DFT results

UPd2Sn (I4/mmm) by r²SCAN -> largest local moment 2.31 μ_B, saturation magnetic polarisation Js 0.00 T, unsigned degree of spin polarisation at EF 0.0 %, energy of the lowest non-ferromagnetic order relative to the ferromagnetic state -80 meV per magnetic atom